formula	space group	case	method	theoretical electronic band gap [eV]
Ga₂AlP₂As	I4̄m2	-2.25% isotropic strain within the (001) plane	DFT-PBEsol	1.10
KSe	P-6m2	on the lattice of RbSe	PBEsol0	2.25